At the rev-vdW-DF2 level, SiCl4* on Mo3Si(110) (Si-terminated) with 17.7 Mo per nm² pre-adsorbed (slab area 1.35 × 10⁻¹⁴ cm² per cell) (remark: this method missed its lab check on clean surfaces; an adsorbed state may be short-lived; it may split as it lands; it binds differently on the clean surface) shows a shift in adsorption energy vs. the clean surface (positive if weaker) of -0.33 eV.

At the r²SCAN level, the Mg-Ca pair (Mg_Al–Ca_La) in rhombohedral LAO (R-3c) (lowest-energy configuration for each charge state) (remark: rough, as the host's stress is far from linear; not checked against measurements) shows a lowest eigenvalue of the elastic dipole tensor in charge state 0 (positive for lattice expansion) of -4.9 eV, a P2 (q = 0), elastic dipole tensor eigenvalue with P1 ≤ P2 ≤ P3 (positive for expansion) of 16.1 eV and a highest principal component of the elastic dipole tensor, P_max (charge state 0, positive for expansion of the host) of 17.1 eV.

At the r²SCAN level, the vacancy-P pair (V_N–P_N) in gallium(III) nitride (GaN) (charge -1, Cs symmetry, local vibrational mode: the highest of 3, mainly a stretch of Ga-P, in a phonon gap) (remark: its lab check passed, but had no case like this) shows a mode frequency (harmonic) of 454 cm-1.

At the r²SCAN level, a Ga vacancy near the interface of Si3N4 on the polar faces of Al0.25Ga0.75N (5.8 Å into the Al0.25Ga0.75N from interface 1, the metal face, (0001), of Al0.25Ga0.75N against Si3N4, site bonded to 4 N) (remark: one site in one model; the same calculation in HSE06 missed its lab check) shows an ε(0/-1) − E_VBM, Al0.25Ga0.75N of 1.05 eV, an ε(-1/-2) − E_VBM, Al0.25Ga0.75N of 1.54 eV and an ε(-2/-3) − E_VBM, Al0.25Ga0.75N of 1.93 eV.

According to HSE06 ΔSCF on r2SCAN geometries, an O atom (of a hydroxyl; neighbours Ga at 1.88 Å (which has 4 O), Ga at 1.91 Å (5 O); H at 0.984 Å; 0.98 Å from the defect) at interstitial H (charge +1; as a hydroxyl; nearest metals Ga at 2.6 Å, Ga at 2.6 Å, Ga at 2.7 Å, Ga at 3.1 Å and In at 3.3 Å) in amorphous indium-gallium oxide (1:2 In:Ga) (remark: a learned potential made the glass; includes a lasting rearrangement of the glass; without the cell's charged background, about 0.2 eV higher per unit of positive charge) has an O 1s XPS binding energy shift vs. the mean over O atoms in the defect-free film of 1.64 eV.

According to HISS + transition-state theory with r2SCAN prefactors, H_i in a-SnO2 (mean across sites) (remark: a learned potential made the glass; not checked against measurements; only 6 of 18 sites gave a value; in r2SCAN it would probably ionise first at some sites) has a log10(k/s⁻¹) of the lowest-barrier metal-to-metal H hop at 100 °C, q = -1 of 0.9, a log10(k/s⁻¹) of the lowest-barrier metal-to-metal H hop at 250 °C, q = -1 of 4.3 and a log10(k/s⁻¹) of the lowest-barrier metal-to-metal H hop at 400 °C, q = -1 of 6.1.

At the level of a mean-field microkinetic model on rev-vdW-DF2 (worse than guessing on published processes), thermal MoOCl4/SiH3CH3 ALD of MoSi2 on tetragonal MoSi2(110) with Mo/Si termination (doses: 10 Pa for 2 s then 100 Pa for 10 s, with 5 s purges) (remark: this model missed its lab check; some by-products' volatility is assumed; no growth of MoSi2, with solid C favoured; that may be false, as this functional puts deposition too far uphill) shows a net Mo gain per ALD cycle at a substrate temperature of 100 °C of 0.00 atoms/nm², a net Si gain per ALD cycle at a substrate temperature of 100 °C of 0.00 atoms/nm², a net Mo gain per ALD cycle at a substrate temperature of 200 °C of 0.00 atoms/nm² and a net Si gain per ALD cycle at a substrate temperature of 200 °C of 0.00 atoms/nm².

According to r2SCAN+rVV10, initially bare Si0.5Ge0.5(100), with buckled dimers (p(2×2)), after adsorbing 3.3 O per nm² (1.23 nm² cell) (remark: a rebuilt layer, which a real surface needn't reach; one random arrangement of the alloy) has a back-bond scission count per cell of 4.

At the r2SCAN+rVV10//rev-vdW-DF2 level, the elementary step Pt(PF3)* → PF3* + Pt* on an Si-terminated PtSi(011) slab (lattice setting b < a < c) carrying 10.1 preadsorbed Si per nm² (slab area 1.58 × 10⁻¹⁴ cm² per cell) (remark: the same calculation in rev-vdW-DF2 missed its lab check on clean surfaces' barriers; the saddle has no imaginary mode on a rigid slab) shows an activation energy (Ea) relative to the adsorbed reactant state of 1.80 eV.

According to DD-PBE0 on HSE06 geometries, the S-Hf pair (S_O–Hf_Si) in low quartz (silicon dioxide) (charge +1, spin 1/2, about C1 symmetry, nucleus: Hf with 5 O at 1.89 to 2.54 Å and 1 S at 2.74 Å, part of the defect, 2.74 Å from the atom with the most spin) (remark: the isotropic part lacks core polarization) has a Hf-177 isotropic HFCC of -16.3 MHz and a ¹⁷⁷Hf dipolar HFC A_dip (A∥ = A_iso + 2A_dip) of -0.43 MHz.

According to HSE, F on O's site next to F on O's site in α-quartz GeO2 (P3121) (charge +1, spin 1/2, about C1 symmetry, nucleus: O with 3 Ge at 1.82 to 2.08 Å, 2.08 Å from the atom with the most spin) (remark: this charge is never the stable one) has a ¹⁷O HFC principal value Aii (lowest in magnitude) of -104 MHz, a ¹⁷O principal hyperfine coupling constant (middle by magnitude) of -105 MHz, a ¹⁷O HFC principal value Aii (greatest in magnitude) of -144 MHz and a core-polarisation term of the isotropic ¹⁷O HFCC of 8.86 MHz.

According to PBEsol ΔSCF on r2SCAN+rVV10 geometries, a surface Ni atom (bonded to 5 Si, and to Sn of the adsorbate; level with the adsorbate-free surface's top heavy atom) beside intact adsorbed Sn(NMe2)4 on clean (010)-oriented NiSi surface (Pnma convention, b shorter than a and c) (surface concentration Γ = 0.44 nm⁻²) (remark: its lab check passed, but had no case like this; the thin slab distorts; the surface is metastable, as it has a lower form; its calibration, in a metal, may not carry over; at best metastable, as a reacted form is lower) has a Ni 2p3/2 binding energy (referenced to the Fermi level, calibrated to one measured line) of 852.87 eV.